crystal	space group	theory	formation energy [eV atom⁻¹]
Y6InGe2Te3	C2/m	r²SCAN+rVV10	-1.3
As1 S1 Tb1	Pnma	r2SCAN	-1.8
As2 Cs1 In1 Mg1	C2/m	r²SCAN+rVV10	-0.7
Al3 C3 Mo4 Sc2	Cmcm	r2SCAN	-0.5
MgTa2Ir3	P4/mmm	r2SCAN	-0.6
CrPS	P213	r2SCAN	-0.7
F6 Mn1 Sr2	P4_2/mnm	r²SCAN+U	-3.7
F5 Ga1 Zn1	Immm	r2SCAN	-2.7
O4 Pd1 Sm2	Cmce	r2SCAN	-2.9
Br4 Cs5 F1	I4	r²SCAN+rVV10	-2.2
Br2 Cs1 F1 Ge1	Cm	r²SCAN+rVV10	-1.7
La8PtAs3Te4	R-3m	r²SCAN+rVV10	-1.8
CsOsO3N (cesium nitridotrioxoosmate(VIII))	Pnma	r2SCAN	-1.1
CaTiVIr2	I-4m2	r2SCAN	-0.6
Rb(H2Se)(SeH)	Cmc21	r²SCAN+rVV10	-0.4
Ba1 Fe2 O8 P2	P3_121	r²SCAN+U	-2.5
Ag1 Ca2 Ir3 Sn4	P-4m2	r2SCAN	-0.4
Bi2 Sb1 Se4	C2/m	r²SCAN+rVV10	-0.3
C1 Cr1 F5 O3 Sr2	P2_1/c	r²SCAN+U	-3.2
Nb14WAl	P4/mmm	r2SCAN	0.0
Au4 Cu3 Pt1	C2/m	r2SCAN	0.0
Cl8 Fe7 O18 Sb10	P-1	r²SCAN+U+rVV10	-1.4
MnOCl (manganese(III) oxychloride)	P2_1/m	r²SCAN+U+rVV10	-1.7
Pb2CuPuS5	Cmc21	r2SCAN	-0.9
Ca3GaAl	Cmcm	r2SCAN	-0.3
Fe1 Nb2 W1	P4/mmm	r2SCAN	0.0
B2 Hf1 O5	P2_1/c	r2SCAN	-3.0
Ir5 Mo1	Cmmm	r2SCAN	-0.2
Y3Ru3Zn8	Immm	r2SCAN	-0.3
O3 Pd1 Zn1	R-3	r2SCAN	-0.9
Au2 Bi1 Sr2	Immm	r²SCAN+rVV10	-0.8
MgNbPd4	C2/m	r2SCAN	-0.5